First-principles data

| formula | space group | case | method | remark | result |
|---|---|---|---|---|---|
| near-interface H interstitial at HfO$_{2}$ on GaAs(110) | - | 1.9 Å into the GaAs from interface 2, the lower (110) face of GaAs against HfO2, bonded to 1 As + 1 Ga at charge +1, bonded to 1 Ga at charge -1, Fermi level at the VBM of GaAs, against H2 molecules | r²SCAN | one site in one model; not checked against measurements | formation energy, charge state 0 1.70 eV |
| amorphous mixed oxide of indium, gallium and zinc in the atomic proportions 2:1:2 | - | O atom (bonded to 1 In, 1 Ga and 2 Zn; 2.72 Å from the defect) at an O vacancy holding one H (charge -1; as H on metal; the missing O was bonded to 2 In and 1 Ga; nearest metals Ga at 1.6 Å, In at 1.6 Å, In at 2.8 Å, Ga at 3.2 Å and Zn at 3.5 Å) | r²SCAN | not checked against measurements; a learned potential made the glass; it may ionize in a larger cell; metals trap two of the electrons, and in HSE06 such forms are almost never as stable as charge +1; without the cell's charged background, about 0.2 eV higher per unit of positive charge; with the core hole its sign may differ | initial-state ΔBE(O 1s) vs. the O mean in the defect-free film 0.19 eV; O 1s BE shift (initial state only, same atom, defective minus pristine) -0.30 eV |
| indium gallium zinc oxide | P2/m, monoclinic | magnesium substituting for zinc next to a missing indium atom, cation-ordered structure, In site coordinated by 6 O, average distance 2.19 Å, total magnetic moment 1 μB for q = -2 and 0 μB for q = -3 | DD-r²SCAN | the same atoms are lower as another defect; the pair isn't bound at some charges; from an extrapolated curve; such barriers missed their lab check, and real ones can be far lower | classical hole capture barrier at charge -3 from the configuration coordinate diagram 0.22 eV |
| reaction SiH$_{3}$CH$_{3}$* → CH$_{3}$* + SiH$_{3}$* on Si-terminated C54-TiSi$_{2}$(111) precovered with 10.3 Cl per nm² | - | A = 1.36 nm² | r²SCAN+rVV10//rev-vdW-DF2 | the same calculation in rev-vdW-DF2 missed its lab check on clean surfaces' barriers; the layer has a lower arrangement that the search missed; the barrier may be too high, as the path starts above the reactants' lowest state; the surface itself rearranges; counts from the reactant's rearranged layer; the top may be too high, as its layer is in a higher form than the reactant's; may include a further rebuilding of the surface; it binds differently on the clean surface | difference in gas-referenced transition-state energy between the covered and clean surfaces (covered − clean) 2.36 eV |
| α-quartz SiO2 | P3221 | N on O's site next to Zr on Si's site, charge +2, spin 1/2, about C1 symmetry, nucleus: O with 2 Si at 1.58 to 1.64 Å, 2.75 Å from the atom with the most spin | PBEsol on HSE06 geometries | - | isotropic hyperfine parameter a for ¹⁷O -3.61 MHz; A$_{dip}$(¹⁷O) (A∥ = A$_{iso}$ + 2A_dip) -5.25 MHz; C$_{Q}$(¹⁷O) -5.03 MHz; site spin magnetisation (Voronoi-cell integration) 0.029 electrons |
| NH$_{3}$* → NH$_{2}$* + H* on Rh(211) precovered with 1.7 hfac nm⁻² | - | 1.78 nm² cell, hfac: hexafluoroacetylacetonate | harmonic transition-state theory on RPBE//rev-vdW-DF2 | the layer has a lower arrangement that the search missed; the search may have missed a lower arrangement of the layer | log₁₀ of the forward rate constant k$_{f}$ (s⁻¹) at 200 °C 1.5; log₁₀ of the forward rate constant k$_{f}$ (s⁻¹) at 300 °C 3.5; log₁₀ of the forward rate constant k$_{f}$ (s⁻¹) at 400 °C 4.9; lg(k$_{rev}$/s⁻¹) at 300 °C, site-normalised, unit coverages 2.6 |
| InAs (F-43m) with Mn on 3.12% of the In sites (5.6×10²⁰ cm⁻³) | - | periodic array of neutral dopants, at the undoped r2SCAN+rVV10 lattice, site symmetry -43m | r²SCAN | not checked against measurements | mean bond distance between the manganese atom and its first neighbours 2.515 Å; magnitude of the Mn off-centring from the lattice site 0.00 Å; spin magnetic moment per dopant atom 4.09 μB; average bond length of the replaced host atom before doping 2.634 Å |
| baddeleyite-type hafnium(IV) oxide | - | selenium substituting for oxygen, threefold-coordinated O site, neutral, Se relaxed away from the lattice site, 1×10²⁰ defects/cm³, axes labelled a < b < c | PBEsol (partly with r²SCAN force constants) + T-matrix and Boltzmann transport | the same calculation in r2SCAN missed its lab check; the host's anharmonic force constants fit less well than usual | lattice thermal conductivity κ$_{lat}$ in the [100] direction at room temperature 10.5 W/(m K); phonon thermal conductivity in the b direction at room temperature 11.9 W/(m K); lattice thermal conductivity perpendicular to the ab plane at room temperature 9.15 W/(m K) |